Calculations on RbGa$_{3}$ in #119 with r²SCAN yield an avg. Bader charge (Rb) of 0.73 e and an avg. Bader charge (Ga) of -0.24 e. With r²SCAN, we obtain for Hf$_{6}$Fe$_{16}$Si$_{7}$ in #225 an avg. Bader charge (Hf) of 1.37 e, an avg. Bader charge (Fe) of -0.26 e and an avg. Bader charge (Si) of -0.58 e. With r²SCAN, we obtain for La$_{2}$ScAu$_{4}$Al$_{3}$ in #115 an avg. Bader charge (La) of 1.56 e, an avg. Bader charge (Sc) of 1.52 e, an avg. Bader charge (Au) of -2.25 e and an avg. Bader charge (Al) of 1.46 e. With r²SCAN, we obtain for La2MnAlS6 in P21/c an avg. Bader charge (La) of 1.96 e, an avg. Bader charge (Mn) of 1.34 e, an avg. Bader charge (Al) of 2.34 e and an avg. Bader charge (S) of -1.26 e.